Simulation summary

At the r²SCAN level, MgBe2Se3 [Cc] shows a V/N of 19.9 A^3/atom.
In the lab, SrRuO3 (GdFeO3-type orthorhombic perovskite, Pnma) shows a saturation moment per atom of 0.32 μB (approximate). According to WC, cubic SrRuO3 [Pm-3m] has a net magnetic moment μ of 0.38 μB/atom.